First-principles data

3C-carborundum [F-43m], antimony at the carbon position (Sb<sub>C</sub>), [defect] = 1×10²⁰ cm⁻³, q = +1, ignoring scattering from mobile carriers by HSE06 (partly with r2SCAN force constants) + T-matrix and Boltzmann transport (remark: the same calculation in r2SCAN missed its lab check on dopants that give free carriers; the defect's scattering is probably a little low; may not be converged in the phonon mesh) => reduction of the lattice thermal conductivity at 300 K 66 %, added thermal resistivity at 300 K 3.6 m K/kW